DFT results

compound	symmetry	case	functional	remark	result
SmRu2(0001) surface	P6_3/mmc	top layer a half layer of Ru, then Sm	r²SCAN	-	shift of the outer Ru atoms toward the vacuum, relative to the slab midplane -0.49 Å
Mg2Pt3O8	C2/m	point defect Cl_O, chemical potentials from equilibrium with the compound's decomposition products, position 4i, (x, y, z) = (0.4, 0, 0.63)	r²SCAN with HSE06 band edges	further charges may be stable	formation energy E_f of the defect with charge +1 for a Fermi level at the top of the valence band 1.33 eV; formation energy E_f of the defect with charge 0 for a Fermi level at the top of the valence band 3.32 eV
BaZrV2O8	P-3m1	(10-12) surface, ending in O over O, from the bulk band edges	HSE06	-	electron affinity 3.82 eV
monoclinic AgSbS2	C2/c	point defect Eu_Ag, Wyckoff position 4e at (0, 0.49, 0.25)	r²SCAN with HSE06 band edges	further charges may be stable	ZPL (h⁺ capture at q = 0) 1.71 eV; lattice relaxation energy for hole capture by the 0 charge state 0.47 eV; average phonon energy for hole capture in charge state 0 15 meV; Huang–Rhys factor (lower bound) for hole capture in the 0 charge state 32.4; crossing-point barrier for nonradiative multiphonon hole capture by the center in charge state 0 0.82 eV; peak photon energy emitted if hole capture by the 0 charge state is radiative 1.24 eV
Ca2ZnN2	I4/mmm	point defect V_N	HSE06	further charges may be stable	(+1/0) defect level above the top of the valence band 1.56 eV; (+1/0) defect level below the bottom of the conduction band 0.08 eV
Y2Br2Cl	C2/m	-	r²SCAN+rVV10	-	mean atomic volume 27.6 Å³ per atom
Ba2MgSi2O7	P-421m	N on O's site, site 2c at 0 0.5 0.86, in the growth that favours it most	r²SCAN with HSE06 band edges	-	formation energy E_f of the defect with charge +1 for a Fermi level at the top of the valence band 1.02 eV; formation energy E_f of the defect with charge 0 for a Fermi level at the top of the valence band 2.12 eV; formation energy E_f of the defect with charge -1 for a Fermi level at the top of the valence band 4.75 eV
α-As2Te3	C2/m	(201) surface, ending in Te over Te and As, from the bulk band edges	r²SCAN+rVV10	-	electron affinity 4.39 eV
SrCu2Ga	R-3m	(10-11) surface, ending in half a plane of Ga over Cu	r²SCAN	-	specific surface energy 1.16 J m⁻²
Zr3AlC2 MAX phase	P6_3/mmc	dilute Ca impurity	r²SCAN	it replaces Al; with a chemical potential of -0.73 eV for the replaced atom	enthalpy of solution from the pure element 1.19 eV
Hf2AlGe3(001) surface	Amm2	top layer Ge, then Hf	r²SCAN	-	mean surface excess energy per unit area 1.20 J m⁻²; mean direction-averaged surface stress (tensile positive) 1.9 N/m
Ba2PdP3(100) surface	P2_1/c	top layer Ba, then 2 P	r²SCAN+rVV10	-	specific surface energy 0.62 J m⁻²
Ag0.492Al0.508	Fm-3m	random mixed crystal	r²SCAN	-	heat of formation 0.00 eV/atom
Na2TcI8	C2/m	-	HSE06	-	theoretical 1L band gap 1.93 eV
Ba5CrN5(11-1) surface	C2/m	top layer N, then 2 Ba, from the bulk band edges	r²SCAN+rVV10	-	electron affinity 2.43 eV
BaCaMgSbP	Cmc21	Sb vacancy, in the growth that favours it most	r²SCAN+rVV10 with HSE06 band edges	further charges may be stable	formation energy E_f of the defect with charge +2 for a Fermi level at the top of the valence band -0.24 eV; formation energy E_f of the defect with charge +1 for a Fermi level at the top of the valence band 0.21 eV; formation energy E_f of the defect with charge 0 for a Fermi level at the top of the valence band 1.49 eV
Ag3InAl2Se6	I-4	point defect V_Se, 8g site at (0.23, 0.26, 0.12)	r²SCAN+rVV10 with HSE06 band edges	-	N_unpaired (q = +2) 0.00; N_unpaired (q = 0) 0.00; N_unpaired (q = -1) 1
wurtzite AlN	P6_3mc	nearest-neighbor C_N–Ga_Al pair	HSE06	-	net spin magnetic moment m_s at defect charge +1 2 μB; net spin magnetic moment m_s at defect charge 0 1 μB; net spin magnetic moment m_s at defect charge -1 0 μB
Al4SiO8	C2/m	interstitial H	HSE06	-	(+1/−1) defect level above the top of the valence band 4.19 eV; (+1/−1) defect level below the bottom of the conduction band 2.44 eV
Heusler ScAu2In(111) surface	-	top layer Au, then Sc	r²SCAN	-	workfunction 4.76 eV
Mn0.5Ti0.5B	Pnma	random alloy	r²SCAN	-	mixing enthalpy ΔH_mix 44.9 meV/atom; interaction parameter Ω 0.359 eV per shared site; net spin magnetization 0.50 Bohr magnetons per atom; ρ 5.42 g/cc; (V − V_Vegard)/V_Vegard 1.3 %
β-Si3N4	P63/m	C on Si's site next to a vacancy of Si	PBE0	C_Si–v_Si can rearrange into a lower defect; v_Si can rearrange into a lower defect	complex binding energy (C_Si^× + V_Si^× ⇌ (C_Si-V_Si)^×, positive if bound) 2.35 eV
4H-SiC	P6_3mc	nearest-neighbor F_C–N_C pair	HSE06	F_C–N_C(+4) may not be converged	(+4/+2) defect level above the top of the valence band 0.65 eV; (+4/+2) defect level below the bottom of the conduction band 2.49 eV
Sc2NiCuGa4(100) surface	Amm2	top layer ScCu, then Ga	r²SCAN	-	workfunction 3.29 eV
CsCdP3O9	Pnma	point defect Cd_i	r²SCAN with HSE06 band edges	further charges may be stable	N_unpaired (q = +2) 0.00; N_unpaired (q = +1) 1; N_unpaired (q = 0) 0.00
Sc5IrIn4(100) surface	P4/mmm	top layer 2 Sc (out of 5 Sc), then 4 In (out of IrIn4) and 5 Sc and, on the other side, top layer Ir (out of IrIn4), then 3 Sc (out of 5 Sc) and IrIn4	r²SCAN	-	mean surface excess energy per unit area 1.48 J m⁻²; mean direction-averaged surface stress (tensile positive) 0.6 N/m
CsAu2F7	C2/c	point defect S_F, Wyckoff position 4e at (0, 0.68, 0.25)	r²SCAN with HSE06 band edges	-	(+1/0) defect level above the top of the valence band 1.86 eV; (+1/0) defect level below the bottom of the conduction band 2.15 eV; (0/−1) defect level above the top of the valence band 3.22 eV; (0/−1) defect level below the bottom of the conduction band 0.79 eV
CaF2	Fm-3m	Na on Ca's site next to Y on Ca's site	HSE06	the host may rearrange around Na_Ca–Y_Ca(-2); the host may rearrange around Y_Ca(-1)	complex binding energy (Fermi energy at the conduction band edge, positive if bound) -0.30 eV
luzonite-type InGa3P4	P-43m	Mg on Ga's site	r²SCAN with HSE06 band edges	-	(0/−1) defect level above the top of the valence band 0.06 eV; (0/−1) defect level below the bottom of the conduction band 1.99 eV
Hg0.733Ru0.267S	F-43m	random mixed crystal	r²SCAN+rVV10	The cell didn't keep the structure that is given, since its atoms moved up to 1.1 Å from their sites, so its values are those of a distorted form	mixing enthalpy ΔH_mix 97.1 meV/atom; interaction parameter Ω 0.993 eV per shared site; net spin magnetization 0.00 Bohr magnetons per atom; ρ 7.59 g/cc; (V − V_Vegard)/V_Vegard -2.5 %
hexagonal La2O3	P-3m1	point defect V_La	r²SCAN with HSE06 band edges	further charges may be stable	zero-phonon line (ZPL) for electron capture at q = +1 4.12 eV; reorganization energy for electron capture by the q = +1 defect 3.43 eV; mean phonon energy ħω for electron capture at q = +1 43 meV; lower limit on the Huang–Rhys factor for electron capture by a center of charge +1 79.0; classical activation energy for non-radiative electron capture by a centre of charge +1 0.03 eV
Si2N2O	Cmc21	interstitial H next to interstitial H	r²SCAN	the host may rearrange around H_i–H_i(-2)	complex binding energy (H_i′ + H_i′ ⇌ (H_i-H_i)′′, positive if bound) -0.13 eV